Calculated properties

| compound | space group | method | result |
|---|---|---|---|
| Ag3Sn | I4/mmm | r²SCAN | 4d-projected electron count per Ag site in the occupied bands 9.8; mean energy of the filled silver 4d states measured from the Fermi level -5.14 eV; 5s-projected electron count per Sn site in the occupied bands 1.7; mean energy of the filled tin 5s states measured from the Fermi level -7.51 eV; 5p-projected electron count per Sn site in the occupied bands 3.2; mean energy of the filled tin 5p states measured from the Fermi level -3.35 eV |
| Li2HgCdI6 | R3 | r2SCAN+rVV10 | ΔE$_{hull}$ 32 meV per atom; cohesive energy per atom 2.23 eV/atom; crystal density 5.42 g/cm3; E$_{form}$ (SOC) -0.817 eV/atom |
| V4O5F7 | P1 | r2SCAN+U | effective mass of holes at 34° to the bc-plane normal 20 mₑ |
| La$_{2}$Pt$_{3}$AuSn$_{4}$ | P$\bar{4}$m2 | r²SCAN | partial DOS of La 5d states at E$_{F}$ per eV and La atom 0.65; partial DOS of La 4f states at E$_{F}$ per eV and La atom 0.11; partial DOS of Pt 5d states at E$_{F}$ per eV and Pt atom 0.21; partial DOS of Au 5d states at E$_{F}$ per eV and Au atom 0.092; partial DOS of Sn 5s states at E$_{F}$ per eV and Sn atom 0.043; partial DOS of Sn 5p states at E$_{F}$ per eV and Sn atom 0.32 |